manganese rhodium silicide Mn2Rh3Si (space group Cmmm), (010)-oriented surface, 6.3 Å thin film; r2SCAN; WF: 4.6 eV
yttrium copper phosphide YCu4P2 (space group P4_2/mnm), (001)-oriented surface, 3.7 Å thin film; r2SCAN; WF: 3.6 eV
intermetallic TaAu5 (space group C2/m), (100)-oriented surface, 6.0 Å thin film; LDA; WF: 4.7 eV
intermetallic LaCu2Zn4 (space group I4/mmm), (101)-oriented surface, 8.0 Å thin film; r2SCAN; WF: 4.5 eV
strontium bismuth fluoride Sr2BiF2, (101)-cut slab, about 8 Å thick, orientation given in the ordered crystal's axes, with nitrogen in place of the outermost fluorine; PBEsol; WF: 3.7 eV
intermetallic Pd2In (space group Pnma), (100)-oriented surface, 11.3 Å thin film; PBEsol; WF: 4.4 eV
potassium palladium sulfide K2PdS2, (100)-cut slab, ~9 Å thick, outermost K replaced by Na; HSE12s (remark: doubtful: this k-mesh is coarse for a metal); WF: 3.2 eV
Sc4AgCu2Ga (space group R-3m), (10-10) surface, 5.4 Å film; r²SCAN+D3(BJ); WF: 3.5 eV
AlGeTe3, neutral vacancy on the Al sublattice in a sheet, simulation box of 40 atoms; PBEsol (remark: doubtful); WF: 5.3 eV
scandium monoselenide (ScSe) (space group P-6m2), (11-20)-oriented surface, 16.3 Å thin film; PBEsol; WF: 3.3 eV
Ti8Ta (space group I4/mmm), (110) surface, 12.2 Å film; r2SCAN; WF: 4.1 eV
RuSn2 (space group I4/mcm), (100) surface, 15.9 Å film; vdW-DF-cx; WF: 4.4 eV